orthorhombic ordered CrSI₀.₅Br₀.₅ [Pmm2], at 600 kelvin
functional: r2SCAN+rVV10
phonon thermal conductivity in the a direction inside one 100 nm grain: 4.8 W m⁻¹ K⁻¹
κL ∥ b (within one 100 nm grain): 3.3 W m⁻¹ K⁻¹
intragranular κ_lat along the c axis (grain size 100 nm): 0.28 W m⁻¹ K⁻¹

ScGeTaO6 [P42nm]
functional: r²SCAN
largest linear electro-optic coefficient: 4.76 pm/V
largest product of the cubed refractive index and the Pockels coefficient: 52.0 pm/V
max. EO figure of merit n³r/εr (εr parallel to the field): 2.51 pm/V

rhombohedral ordered MgTe₀.₇₅Se₀.₂₅ [R3m], p-type conduction
functional: HSE06 + SOC
Seebeck coefficient S at T = 300 K and doping concentration 1e+18 cm⁻³: 449 μV K⁻¹
Seebeck coefficient S at T = 300 K and doping concentration 1e+19 cm⁻³: 252 μV K⁻¹
Seebeck coefficient S at T = 300 K and doping concentration 1e+20 cm⁻³: 80 μV K⁻¹
Seebeck coefficient S at T = 300 K and doping concentration 1e+21 cm⁻³: 46 μV K⁻¹

rhombohedral LiHF₂ [R3̄m]
functional: r²SCAN
optical permittivity ε_opt: 1.88
ionic contribution to the dielectric constant: 8.98
refractive index n: 1.37
birefringence: 0.096
reflectance in the transparent region below the gap: 0.024
electronic dipole polarizability: 1.79 Å³ per formula unit
lab value: refractive index 1.408 (at 589 nm, greatest principal value)

monoclinic Sc₂Se₃ [C2/m], at 300 kelvin
functional: r²SCAN
cubic anharmonicity of the forces at classical thermal amplitudes as a percentage of the harmonic term: 18
percent 4-phonon contribution to τ⁻¹ of heat-carrying phonons: 4
percent of lattice heat conduction due to interband phonon tunneling: 4

trigonal CaVSbO₆ [P3̄1c], electron transport
functional: HSE06 + SOC
Seebeck coefficient S at T = 300 K and doping concentration 1e+18 cm⁻³: -591 μV K⁻¹
Seebeck coefficient S at T = 300 K and doping concentration 1e+19 cm⁻³: -394 μV K⁻¹
Seebeck coefficient S at T = 300 K and doping concentration 1e+20 cm⁻³: -204 μV K⁻¹
Seebeck coefficient S at T = 300 K and doping concentration 1e+21 cm⁻³: -46 μV K⁻¹

CaSnO3 [Pnma]
functional: r²SCAN
maximum polar-mode LO frequency ωLO: 726 1/cm

tetragonal ordered Ge₀.₅Si₀.₅O₂ [I4̄], at 300 kelvin
functional: r²SCAN
cubic anharmonicity of the forces at classical thermal amplitudes as a percentage of the harmonic term: 14
percent 4-phonon contribution to τ⁻¹ of heat-carrying phonons: 39
percent of lattice heat conduction due to interband phonon tunneling: 2